hexagonal La$_{2}$O$_{3}$, Ge–O complex (Ge$_\text{La}$–O$_\text{i}$), charge +2, spin 1/2, about C1 symmetry, nucleus: La with 7 O at 2.34 to 2.81 Å, 4.78 Å from the atom with the most spin / r2SCAN on HSE06 geometries (remark: the isotropic part lacks core polarization) / isotropic ¹³⁹La hyperfine coupling a 10.4 MHz / axial ¹³⁹La hyperfine coupling b (A∥ = a + 2b) 2.29 MHz